First-principles data

formula	system	method	remark	result
a bilayer of H-WSTe (S-W-Te from the bottom) on H-WSTe (Te-W-S from the bottom) sliding from AbA BcB to AbA CaC stacking	sites lettered from the bottom, anions in capitals	optB86b-vdW	not checked against measurements	lattice constant set equal to that of the freestanding monolayer 3.343 Å; change in the electrostatic potential step (top vacuum minus bottom vacuum) 164.7 mV; switchable P_2D (half the absolute change in vertical dipole per area) 0.729 pC/m; monolayer C11^2D 121.4 N/m; monolayer C12^2D 20.5 N/m
a 6-layer stack of WS2 in AbA BcB AbA BcB CaC BcB stacking	sites lettered from the bottom, anions in capitals	LDA	not checked against measurements	lattice constant set equal to that of the freestanding monolayer 3.131 Å; potential step ΔV (upper minus lower vacuum) -78.6 mV; out-of-plane dipole moment per unit area P_2D (positive upward) -0.696 pC/m
a bilayer of MoSiGeN4 (N-Si-N-Mo-N-Ge-N from the bottom) sliding from AbBcBbA BaAcAaB to AbBcBbA CbBaBbC stacking	sites lettered from the bottom, anions in capitals	optB86b-vdW	not checked against measurements	lattice constant set equal to that of the freestanding monolayer 2.953 Å; change in the electrostatic potential step (top vacuum minus bottom vacuum) 95.5 mV; switchable P_2D (half the absolute change in vertical dipole per area) 0.423 pC/m; peak interlayer shear stress (out of AbBcBbA BaAcAaB stacking) 1113 MPa
1L AlInSe3 (α-In2Se3 prototype, bottom→top Se-Al-Se-In-Se)	polar initial geometry, 4-coordinated metal lower and 6-coordinated metal upper, then relaxed	LDA	not checked against measurements; another form is lower than the polar one	cell parameter a 3.873 Å; thickness between the outermost atomic planes 6.42 Å; central-anion displacement above the metal mid-height 0.294 Å; out-of-plane dipole moment per unit area P_2D (positive upward) -12.71 pC/m; V(top vacuum) − V(bottom vacuum) -1.436 V
bilayer of PtSSe (S-Pt-Se from the bottom) sliding from AbC AbC to AbC BcA stacking	stacking notation starts at the bottom, capitals mark anions	LDA	not checked against measurements	lattice constant set equal to that of the freestanding monolayer 3.596 Å; change in the electrostatic potential step (top vacuum minus bottom vacuum) 123.0 mV; switchable P_2D (half the absolute change in vertical dipole per area) 0.544 pC/m; interlayer sliding barrier out of the AbC AbC stacking 105.52 meV per unit cell; area-normalized sliding barrier from AbC AbC stacking 9.421 meV/Å^2; Eb for sliding from AbC BcA stacking 5.21 meV per unit cell
Al2O3 (monolayer, structure type α-In2Se3)	polar initial geometry, 4-coordinated metal lower and 6-coordinated metal upper, then relaxed	LDA	not checked against measurements; another form is lower than the polar one	cell parameter a 2.906 Å; thickness between the outermost atomic planes 4.22 Å; central-anion displacement above the metal mid-height 0.212 Å; out-of-plane dipole moment per unit area P_2D (positive upward) -35.51 pC/m; V(top vacuum) − V(bottom vacuum) -4.011 V
parallel bilayer MoGe2N4, AbBcBbA BcCaCcB → AbBcBbA CaAbAaC sliding	stacking notation starts at the bottom, capitals mark anions	rev-vdW-DF2	not checked against measurements	lattice constant set equal to that of the freestanding monolayer 3.010 Å; change in the electrostatic potential step (top vacuum minus bottom vacuum) -213.8 mV; switchable P_2D (half the absolute change in vertical dipole per area) 0.947 pC/m; theoretical shear strength for interlayer slip 518 MPa; monolayer C11^2D 443.7 N/m; monolayer C12^2D 139.4 N/m
WSSe/WSSe bilayer whose lower layer has its S side up and upper layer its S side down (Se-W-S then S-W-Se from the bottom), sliding from AbA BcB to AbA CaC	-4% equibiaxial strain, bottom-up stacking notation, uppercase anions	LDA	not checked against measurements	strained lattice constant a (fixed at the isolated layer's value at this strain) 3.063 Å; change in the electrostatic potential step (top vacuum minus bottom vacuum) 155.7 mV; switchable P_2D (half the absolute change in vertical dipole per area) 0.689 pC/m; energy barrier for interlayer sliding 16.38 meV per unit cell; interlayer sliding barrier per unit area 2.015 meV/Å^2; theoretical shear strength for interlayer slip 585 MPa